Calculated properties

| crystal | functional | result |
|---|---|---|
| hexagonal TaSi₂(0001)/cubic CaO(100) interface | r2SCAN+rVV10 | minimum interfacial distance 2.06 Å; interfacial dipole 2.93 eV |
| δ-TaNi₃(100)/hexagonal Pt₂B(0001) interface | r2SCAN+rVV10 | W_sep 4.58 J m-2; minimum interfacial distance 2.47 Å; work function difference (film minus the substrate) -0.41 eV |